DFT results

formula & method & remark & amorphous limit of thermal conductivity (Cahill–Pohl) at room temperature [W/m·K] & Cahill–Pohl κ$_{min}$(T → ∞) [W/m·K] & longitudinal speed of sound [km s⁻¹] & transverse sound velocity v$_{t}$ [km s⁻¹] \\
\hline
non-crystalline 47.4HfO$_{2}$-37ZrO$_{2}$-15.6Al$_{2}$O$_{3}$ (mol%) & r²SCAN+rVV10 & a learned potential made the glass & 1.1 & 1.2 & 5.51 & 2.90 \\